Computed values

With r2SCAN+rVV10, we obtain for LiGa2Br6Cl (P21) a volume per atom of 33.2 Å^3/atom.